Simulation summary

We ran PBE on Zn5S2SeTe2 (I-4m2) and found that its G_VRH is 26.08 GPa, its Young's modulus (Voigt–Reuss–Hill average) is 67.54 GPa, its elastic modulus C11 is 98.37 GPa, its elastic modulus C12 is 24.60 GPa and its elastic modulus C13 is 43.40 GPa.
We ran PET-OMat-S (machine-learned potential) on Rh5Ni3 (Cmm2) and found that its G_VRH is 109.3 GPa, its Young's modulus (Voigt–Reuss–Hill average) is 281.1 GPa, its Hill-averaged Poisson ratio is 0.286, its longitudinal wave speed cL in a polycrystal is 5.739 km s⁻¹, its aggregate shear-wave velocity VS is 3.144 km s⁻¹ and its θD from the mean sound velocity is 444.3 K.
When rhombohedral MoNbHf2C4 (R3m, No. 160) is calculated with PET-OMat-S (machine-learned potential), the G_VRH is 174.9 GPa, the Young's modulus (Voigt–Reuss–Hill average) is 430.7 GPa, the elastic modulus C11 is 484.4 GPa, the elastic modulus C12 is 147.6 GPa, the elastic modulus C13 is 165.6 GPa and the elastic modulus C33 is 475.8 GPa.
We ran MACE-MPA-0 (machine-learned potential) on orthorhombic Hf3Sr2BaO9 (Cmmm, No. 65) and found that its G_VRH is 97.34 GPa, its Young's modulus (Voigt–Reuss–Hill average) is 243.4 GPa, its Hill-averaged Poisson ratio is 0.250, its longitudinal wave speed cL in a polycrystal is 6.194 km s⁻¹, its aggregate shear-wave velocity VS is 3.575 km s⁻¹ and its θD from the mean sound velocity is 485.5 K.